{"formula": "LaBeSbO", "sg": "P4/nmm", "xc": "MACE-MPA-0 (machine-learned potential)", "remark": "doubtful: the cell is unstable against strain in DFT", "elastic stiffness coefficient c44 [GPa]": 12.37, "Voigt-Reuss-Hill Poisson ratio ν_VRH": 0.362, "polycrystalline P-wave velocity [km/s]": 4.234, "isotropic aggregate VS [km/s]": 1.967, "Debye temperature from elastic constants [K]": 243.8}
{"formula": "KLiMn3O6", "sg": "C2", "case": "at 8 GPa", "xc": "DFT (PBEsol)", "max. atomic spin moment ms [μ_B]": 3.384}
{"formula": "Zr2S3Se", "sg": "P-3m1", "xc": "MACE-MPA-0+D3(BJ) (machine-learned potential)", "remark": "without LO-TO splitting", "highest phonon wavenumber at q = 0 (without LO–TO splitting) [cm^-1]": 316}
{"formula": "In2GaAs3", "sg": "P63mc", "case": "(0001) plane strained biaxially by -0.5%", "xc": "PBEsol+D3(BJ)", "strain energy [meV per atom]": 0.648, "mean in-plane normal stress in the tension-positive convention [GPa]": -0.680}
{"formula": "SnO (tin monoxide)", "case": "nanosheet", "xc": "DFT (LDA)", "electron affinity χ [eV]": 2.79}
{"formula": "W3Pt2Si4", "sg": "C2/m", "xc": "MACE-MPA-0 (machine-learned potential)", "V/N [Å3/atom]": 14.4}
{"formula": "Sb2SeTe2", "case": "nanosheet, both in-plane lattice constants changed by +3.6%", "xc": "r2SCAN+D3(BJ)", "remark": "doubtful", "electron affinity χ [eV]": 4.54}
{"formula": "Na4Mg2SeS3", "sg": "P1", "xc": "DFT (PBEsol)", "V/N [Å3/atom]": 25.3}
{"formula": "BaSrHfZrO6", "sg": "R-3m", "case": "+2% uniaxial strain along [1-100], other dimensions held", "xc": "DFT (PBEsol)", "electron effective mass m* [m₀]": 0.48}
{"formula": "Ga2SeS", "case": "nanosheet, both in-plane lattice constants changed by +3%", "xc": "HSE06@PBE", "calculated min. direct gap [eV]": 2.595}
{"formula": "rocksalt lanthanum phosphide", "xc": "DFT (PBEsol)", "remark": "doubtful", "density of electronic states g(E) within roughly 0.2 eV on either side of the Fermi level [states/eV per atom]": 0.119}
{"formula": "Sn3GeO8", "sg": "C2/m", "case": "-4.5% axial strain in the [100] direction", "xc": "HSE06@PBE", "calculated energy band gap [eV]": 2.37}
{"formula": "ZB indium phosphide", "case": "uniaxially strained by -3% along [110], zero transverse strain", "xc": "Vashishta (force field)", "minimum optical phonon frequency ω_min at the Γ point (imaginary modes negative) [cm^-1]": 341.7}
{"formula": "In2GaP3", "sg": "I-4m2", "case": "under biaxial strain of -3% in the (001) plane, other dimensions fixed", "xc": "GW (G₀W₀@PBE)", "calculated energy band gap [eV]": 1.85}
{"formula": "Sb3In2GaSe6Te3", "case": "nanosheet", "xc": "PW91", "remark": "doubtful", "electron affinity χ [eV]": 4.28}
{"formula": "IrPdGe2", "sg": "P21", "xc": "PET-OMat-S (machine-learned potential)", "Voigt–Reuss–Hill shear modulus [GPa]": 36.79, "modulus of elasticity (Hill average) [GPa]": 102.0}